First-principles data

Calculations on the gas-phase dissociative electron attachment e⁻ + PH(OMe) → PH + OCH3⁻ with B2GP-PLYP-D3(BJ)//ωB97X-D3(BJ) (remark: not checked against measurements) yield a thermochemical onset at 0 K of 1.82 eV. Calculations on the gas-phase ion-pair formation e⁻ + YF3 → YF2⁺ + F⁻ + e⁻ with ωB97M-V//ωB97X-D3(BJ) (remark: not checked against measurements) yield a thermochemical onset at 0 K of 9.79 eV. Calculations on the gas-phase dissociative ionization e⁻ + C2HF3 → CHF=CF⁺ + F + 2 e⁻ (parent molecule: trifluoroethylene) with r2SCAN-D4//ωB97X-D3(BJ) (remark: a ground state's spin is unsure) yield a thermochemical onset at 0 K of 15.23 eV. Calculations on the dissociation of an isolated IrOF molecule into IrO and F⁻ upon capture of a free electron with CCSD(T)//ωB97X-D3(BJ) (remark: not checked against measurements; some of this molecule's thresholds have a large triples correction; a ground state's spin is unsure) yield a thermochemical onset at 0 K of 2.18 eV. With PBE0-D3(BJ)//ωB97X-D3(BJ), we obtain for the gas-phase dissociative electron attachment e⁻ + TiO → Ti + O⁻ (remark: not checked against measurements; a ground state's spin is unsure) a thermochemical onset at 0 K of 5.55 eV. Calculations on the gas-phase dissociative electron attachment e⁻ + SiCl2(OiPr) → SiCl(OiPr) + Cl⁻ with PBE0-D3(BJ)//ωB97X-D3(BJ) (remark: not checked against measurements) yield a thermochemical onset at 0 K of -0.66 eV. With ωB97M-V//ωB97X-D3(BJ), we obtain for the reaction Pd(PF3)(g) + e⁻ → Pd(g) + PF3⁺(g) + 2e⁻ (remark: not checked against measurements) a thermochemical onset at 0 K of 13.10 eV. With ωB97M-V//ωB97X-D3(BJ), we obtain for IrH(CO)⁻ formation from gaseous IrH(CO)2 by electron-induced dipolar dissociation with loss of CO⁺ (remark: not checked against measurements; includes a large, rough spin-orbit shift) a thermochemical onset at 0 K of 14.11 eV. Calculations on the gas-phase ion-pair formation e⁻ + H2CS → CH2⁺ + S⁻ + e⁻ with B2GP-PLYP-D3(BJ)//ωB97X-D3(BJ) (remark: not checked against measurements) yield a thermochemical onset at 0 K of 13.72 eV. With PBE0-D3(BJ)//ωB97X-D3(BJ), we obtain for the gas-phase dissociative electron attachment e⁻ + GeHMeCl → GeHMe⁻ + Cl (remark: not checked against measurements) a thermochemical onset at 0 K of 2.39 eV. Calculations on the gas-phase dissociative ionization e⁻ + VO(OMe) → VO + OCH3⁺ (rearranged) + 2 e⁻ with ωB97M-V//ωB97X-D3(BJ) (remark: not checked against measurements) yield a thermochemical onset at 0 K of 11.19 eV. With r2SCAN-D4//ωB97X-D3(BJ), we obtain for the gas-phase dissociative ionization e⁻ + SiH(NH2)3 → Si(NH2)3⁺ + H + 2 e⁻ (remark: not checked against measurements) a thermochemical onset at 0 K of 9.29 eV. With r2SCAN-D4//ωB97X-D3(BJ), we obtain for the gas-phase dissociative ionization e⁻ + InMe(OiPr) → InMe + OiPr⁺ (rearranged) + 2 e⁻ (remark: not checked against measurements) a thermochemical onset at 0 K of 7.68 eV. With PBE0-D3(BJ)//ωB97X-D3(BJ), we obtain for dissociative electron attachment to gas-phase OsOF4 yielding OsF4⁻ + O (remark: not checked against measurements) a thermochemical onset at 0 K of 0.77 eV. Calculations on the gas-phase dissociative ionization e⁻ + BOBr → BBr⁺ + O + 2 e⁻ with CCSD(T)//ωB97X-D3(BJ) (remark: not checked against measurements) yield a thermochemical onset at 0 K of 17.90 eV. With PBE0-D3(BJ)//ωB97X-D3(BJ), we obtain for the gas-phase ion-pair formation e⁻ + Cu(CNMe) → Cu⁺ + CNMe⁻ (as loosely held pieces) + e⁻ (CNMe: methyl isocyanide) (remark: not checked against measurements) a thermochemical onset at 0 K of 9.06 eV. Calculations on the gas-phase dissociative electron attachment e⁻ + BCl(NEt2) → BCl⁻ + NEt2 with B2GP-PLYP-D3(BJ)//ωB97X-D3(BJ) (remark: not checked against measurements) yield a thermochemical onset at 0 K of 3.83 eV. Calculations on the gas-phase EI fragmentation P(O)H + e⁻ → [PO]⁺ + H + 2e⁻ with PBE0-D3(BJ)//ωB97X-D3(BJ) (remark: not checked against measurements) yield a thermochemical onset at 0 K of 11.29 eV. Calculations on the gas-phase dissociative electron attachment e⁻ + InMe2(NCO) → InMe(NCO) + CH3⁻ with r2SCAN-D4//ωB97X-D3(BJ) (remark: not checked against measurements) yield a thermochemical onset at 0 K of 2.51 eV. Calculations on the gas-phase ion-pair formation e⁻ + Mo(iPrCp)2H2 → Mo(iPrCp)2H⁺ (rearranged) + H⁻ + e⁻ with r2SCAN-D4//ωB97X-D3(BJ) (remark: not checked against measurements; a ground state's spin is unsure) yield a thermochemical onset at 0 K of 7.88 eV. With ωB97M-V//ωB97X-D3(BJ), we obtain for the gas-phase ion-pair formation e⁻ + MoOCl(NEtMe) → MoOCl⁻ + NEtMe⁺ (rearranged) + e⁻ (remark: not checked against measurements; a ground state's spin is unsure) a thermochemical onset at 0 K of 6.99 eV. Calculations on the gas-phase dissociative electron attachment e⁻ + Sn(NEtMe) → Sn⁻ + NEtMe with B2GP-PLYP-D3(BJ)//ωB97X-D3(BJ) (remark: not checked against measurements) yield a thermochemical onset at 0 K of 1.46 eV. Calculations on the gas-phase ion-pair formation e⁻ + SiH(NHtBu)2 → Si(NHtBu)2⁺ + H⁻ + e⁻ with B2GP-PLYP-D3(BJ)//ωB97X-D3(BJ) (remark: not checked against measurements) yield a thermochemical onset at 0 K of 8.47 eV. With PBE0-D3(BJ)//ωB97X-D3(BJ), we obtain for the gas-phase EI fragmentation GaCl2I + e⁻ → [GaClI]⁺ + Cl + 2e⁻ (remark: not checked against measurements) a thermochemical onset at 0 K of 11.74 eV. With B2GP-PLYP-D3(BJ)//ωB97X-D3(BJ), we obtain for the dissociation of an isolated PH2 molecule into PH and H⁻ upon capture of a free electron (remark: not checked against measurements) a thermochemical onset at 0 K of 2.68 eV. With B2GP-PLYP-D3(BJ)//ωB97X-D3(BJ), we obtain for the gas-phase dissociative ionization e⁻ + InMe2(OPh) → InMe(OPh) + CH3⁺ + 2 e⁻ (remark: not checked against measurements) a thermochemical onset at 0 K of 12.38 eV. Calculations on dissociative electron ionisation of an isolated ZrCl3(NSi2H6) molecule into ZrCl3⁺, neutral NSi2H6 and 2 outgoing electrons with ωB97M-V//ωB97X-D3(BJ) (remark: not checked against measurements) yield a thermochemical onset at 0 K of 12.48 eV. With B2GP-PLYP-D3(BJ)//ωB97X-D3(BJ), we obtain for the gas-phase dissociative electron attachment e⁻ + AlMe2(O2CH) → AlMe(O2CH) + CH3⁻ (remark: not checked against measurements) a thermochemical onset at 0 K of 3.68 eV. Calculations on dissociative electron attachment to gas-phase P(O)H yielding PH⁻ + O with ωB97M-V//ωB97X-D3(BJ) (remark: not checked against measurements) yield a thermochemical onset at 0 K of 4.91 eV. With B2GP-PLYP-D3(BJ)//ωB97X-D3(BJ), we obtain for the electron-induced heterolytic cleavage ZrFCl3 → ZrCl3⁺ + F⁻ in the gas phase (remark: not checked against measurements) a thermochemical onset at 0 K of 10.97 eV. With ωB97M-V//ωB97X-D3(BJ), we obtain for the gas-phase dissociative ionization e⁻ + Hf(NMe2)2(OH)2 → Hf(NMe2)2(OH)⁺ + OH + 2 e⁻ (remark: not checked against measurements) a thermochemical onset at 0 K of 11.31 eV. Calculations on the gas-phase dissociative ionization e⁻ + Co(MeCp)(CO) → Co(MeCp) + CO⁺ + 2 e⁻ with PBE0-D3(BJ)//ωB97X-D3(BJ) (remark: not checked against measurements) yield a thermochemical onset at 0 K of 16.16 eV.